Calculations on GdK3Te2O9 [No. 194] with r²SCAN yield a K 3p orbital occupancy per atom of 6.0, an occupied K 3p band center relative to the valence band maximum of -11.58 eV, a Gd 5d orbital occupancy per atom of 1.3, an occupied Gd 5d band center relative to the valence band maximum of -2.88 eV, a Gd 4f orbital occupancy per atom of 7.1 and an occupied Gd 4f band center relative to the valence band maximum of -2.17 eV. With r²SCAN+rVV10, we obtain for Ba(OH)At [Pnma] a magnitude of CQ(O) of 8.26 MHz, a highest NQR transition frequency for O of 2.48 MHz, an electric field gradient (EFG) Vzz at hydrogen nuclei of 4.50 ×10²¹ V/m², a (Vxx − Vyy)/Vzz at the H site of 0.01, a magnitude of CQ(H) of 0.311 MHz and a highest NQR transition frequency for H of 0.234 MHz. Calculations on C5H8BF3N2 [P21/m] with r²SCAN+rVV10 yield a C 2p orbital occupancy per atom of 2.9, an occupied C 2p band center relative to the valence band maximum of -5.04 eV, a H 1s orbital occupancy per atom of 0.6, an occupied H 1s band center relative to the valence band maximum of -5.49 eV, a B 2p orbital occupancy per atom of 1.0 and an occupied B 2p band center relative to the valence band maximum of -6.35 eV. With r²SCAN, we obtain for Au5Ag3 [No. 65] an ε1 at 633 nm of -14 and an imaginary permittivity ε″ at 633 nm of 2.2. With r²SCAN, we obtain for AuCeGe [No. 186] a partial DOS of Ce 5d states at EF per eV and Ce atom of 0.14, a partial DOS of Ce 4f states at EF per eV and Ce atom of 0.043, a partial DOS of Au 5d states at EF per eV and Au atom of 0.007, a partial DOS of Ge 4s states at EF per eV and Ge atom of 0.002 and a partial DOS of Ge 4p states at EF per eV and Ge atom of 0.028. Calculations on dinitrogen trioxide [No. 19] with r²SCAN+rVV10 yield a shear elastic modulus of 4.7 GPa, a Young's modulus of 12.3 GPa, a Poisson coefficient of 0.30, a density ρ of 1.92 g/cc, a bulk modulus B of 10.4 GPa and a universal anisotropy index A^U of 0.69. Experiment gives N2O3 (solid) a density of 1.782 g/cm³ (78 K). With r²SCAN+U, we obtain for V2AuO6 [No. 15] an energy above the hull (EAH) of 93 meV per atom, a density ρ of 5.05 g/cc and a heat of formation with spin-orbit effects included of -1.739 eV per atom. With r²SCAN, we obtain for Au2Cu3 [No. 12] a shear elastic modulus of 33.5 GPa, a Young's modulus of 94.0 GPa, a Poisson coefficient of 0.40, a density ρ of 13.8 g/cc, a bulk modulus B of 157 GPa and a universal anisotropy index A^U of 2.0. Calculations on VZn6 [Fm-3m] with r²SCAN + spin-orbit coupling yield a μ_orb of V (spins ∥ a) of -0.027 μB. Calculations on VZnAsO6 [No. 163] with r²SCAN yield a C11 of 327 GPa, a C12 of 179 GPa, a C13 of 79.0 GPa, a C33 of 202 GPa, a C44 of 39.4 GPa and a C15 of -4.3 GPa. With r²SCAN, we obtain for IrNi2Sc3 [No. 123] a DOS at EF of 0.53 per eV per atom. With r²SCAN, we obtain for inverse spinel copper(II) gallate [No. 74] a pressure coefficient of the band gap dE_g/dP of -8.0 meV/GPa, a computed dE_g/d ln V of 1.59 eV, a computed direct-gap volume deformation potential aV of 1.41 eV, a slope of ln(magnetic moment) vs. ln(volume) of 0.07 and a bulk modulus B of 197 GPa. With r²SCAN+rVV10, we obtain for NbZr2Te6 [No. 12] a C44 of 19.9 GPa, a C55 of 22.4 GPa, a C66 of 15.1 GPa, a C15 of 4.5 GPa, a C25 of 4.1 GPa and a C35 of 12.5 GPa. Calculations on Ag2MnAuCl8 [P-1] with r²SCAN + spin-orbit coupling yield a magnetocrystalline anisotropy constant of 0.21 MJ/m³, a magnetocrystalline anisotropy energy of 0.38 meV per magnetic atom and a magnetization due to electron spin of 0.16 T. With r²SCAN+rVV10, we obtain for C4H14Cl2NO8Sm [No. 4] a C11 of 51.7 GPa, a C12 of 14.5 GPa, a C13 of 25.4 GPa, a C22 of 23.6 GPa, a C23 of 17.2 GPa and a C33 of 55.9 GPa. Calculations on LaIrGeO [P4/nmm] with r²SCAN yield an electric field gradient (EFG) Vzz at lanthanum nuclei of 3.46 ×10²¹ V/m², a (Vxx − Vyy)/Vzz at the La site of 0.00, a magnitude of CQ(La) of 17.2 MHz, a highest NQR transition frequency for La of 3.69 MHz, an electric field gradient (EFG) Vzz at germanium nuclei of -3.36 ×10²¹ V/m² and a (Vxx − Vyy)/Vzz at the Ge site of 0.00. Calculations on Rb2Te2 [No. 55] with r²SCAN+rVV10 yield an energy above the hull (EAH) of 0.0 meV per atom, an E_coh of 2.70 eV per atom, a density ρ of 4.58 g/cc and a heat of formation with spin-orbit effects included of -1.029 eV per atom. Calculations on Fe4Ni15Zn [P4/mmm] with r²SCAN yield a mean Fe Bader volume of 10.1 Å^3, a mean Ni Bader volume of 11.1 Å^3 and a mean Zn Bader volume of 10.5 Å^3. Calculations on C9H16B10O [No. 2] with HSE yield a computed band gap of 4.76 eV. Calculations on Rb2KAlF6 [Fm-3m] with HSE yield a computed band gap of 8.91 eV. Calculations on barium chromate [No. 14] with r²SCAN + spin-orbit coupling yield a SOC-induced valence-band spin splitting of 0.00 meV, a k-linear spin-splitting coefficient of the valence band of 0.00 eV Å, a conduction-band spin splitting of 0.00 meV and a conduction-band spin-splitting constant α of 0.00 eV Å. With r²SCAN+rVV10, we obtain for ZnCaAsI [No. 166] a DOS effective mass md* of the conduction band of 0.46 m_0, a 300 K effective density of conduction-band states NC of 7.9e+18 per cm³, a gap to the next-higher conduction band of 1.05 eV, a hole effective mass of 0.72 m_0, a density of states effective mass of holes of 1.7 m_0 and a Nv at 300 K of 5.6e+19 per cm³. Calculations on Pd4GeSi3 [No. 6] with r²SCAN yield a shear elastic modulus of 62.8 GPa, a Young's modulus of 166 GPa, a Poisson coefficient of 0.32, a density ρ of 8.00 g/cc, a bulk modulus B of 154 GPa and a universal anisotropy index A^U of 1.1. Calculations on LiPb2Br6 [Pnnm] with r²SCAN+rVV10 yield a DOS at EF of 0.68 per eV per atom.